## SrMnBi2 [I4/mmm]
r²SCAN+SOC results
orbital moment μ_L of Mn with magnetisation parallel to [110]: 0.067 μ_B